At the transition-state theory on optB88-vdW//r2SCAN+rVV10 level, the reaction [C6H6N]* + Hf(MeCp)2Me(OMe) → Me* + [C6H6N]Hf(MeCp)2(OMe)* (Hf(MeCp)2Me(OMe) = methoxo(methyl)bis(methylcyclopentadienyl)hafnium) at a full inhibitor layer of aniline (bound by aniline → C6H6N* + ½ H2; 2.7 per nm²) on clean W(110) (1.48 nm² cell, gas at 10 Pa) (remark: not checked against measurements; an unconfirmed saddle; with estimated vibrations) shows a log10 of the net rate per site in s⁻¹, ignoring competing reactions (150 °C) of -8.0, a log10 of the net rate per site in s⁻¹, ignoring competing reactions (250 °C) of -7.5 and a log10 of the net rate per site in s⁻¹, ignoring competing reactions (350 °C) of -7.4.
According to transition-state theory on HSE06-D3(BJ)//r2SCAN+rVV10, the reaction C4H7O2* + H2 → nPrCOOH + H* at a full inhibitor layer of butanoic acid (bound by nPrCOOH + OH* → C4H7O2* + H2O; 0.7 per nm²) on methylated amorphous SiO<sub>2</sub> as a model for SiOCH, with 2.8 Si–CH<sub>3</sub> nm⁻² and 1.4 OH nm⁻² (1.45 nm² cell, gas at 10 Pa) (remark: r2SCAN+rVV10 missed its lab check on layers' densities and losses; one patch of a glass that a learned potential made; the slab may have a lower form) has a log10 of the net rate per site in s⁻¹, ignoring competing reactions (150 °C) of -14.6, a log10 of the net rate per site in s⁻¹, ignoring competing reactions (250 °C) of -11.4, a log10 of the net rate per site in s⁻¹, ignoring competing reactions (350 °C) of -9.2 and a log10 of the net rate per site in s⁻¹, ignoring competing reactions (450 °C) of -7.6.
According to transition-state theory on optB88-vdW//r2SCAN+rVV10, the reaction O-[C2H6ClSi]* + HfCl4 → O-HfCl3* + [C2H6ClSi]Cl at a full inhibitor layer of dichlorodimethylsilane (bound by SiMe2Cl2 + H* → SiC2H6Cl* + HCl; 3.3 per nm²), less one molecule per cell, on amorphous HfO2 with 6.7 OH per nm² (1.19 nm² cell, gas at 10 Pa) (remark: not checked against measurements; an unconfirmed saddle; one patch of a glass that a learned potential made; other bonds change too; with estimated vibrations) has a log10 of the net rate per site in s⁻¹, ignoring competing reactions (150 °C) of -8.4, a log10 of the net rate per site in s⁻¹, ignoring competing reactions (250 °C) of -7.0 and a log10 of the net rate per site in s⁻¹, ignoring competing reactions (350 °C) of -6.0.
At the transition-state theory on optB88-vdW//r2SCAN+rVV10 level, the reaction 2 C2H5S* → C4H10S* + S* at a full inhibitor layer of ethanethiol (bound by EtSH → C2H5S* + ½ H2; 5.0 per nm²) on clean TiN(100) (1.78 nm² cell) (remark: r2SCAN+rVV10 missed its lab check on layers' densities and losses; other bonds change too; the loss may only thin the layer; the product can fall back, so it assumes a further step that takes 1 s; the products may lie far above their lowest places; with estimated vibrations) shows a log10 of the net rate per site in s⁻¹, ignoring competing reactions (150 °C) of -2.8, a log10 of the net rate per site in s⁻¹, ignoring competing reactions (250 °C) of -1.0, a log10 of the net rate per site in s⁻¹, ignoring competing reactions (350 °C) of -0.9 and a log10 of the net rate per site in s⁻¹, ignoring competing reactions (450 °C) of -0.8.